DFT results

[r2SCAN+U] layered lithium chromite (No. 166): E_form = -2.41 eV atom⁻¹
[DFT (r2SCAN)] AgAu2K3Sb2 (No. 12): E_form = -0.52 eV atom⁻¹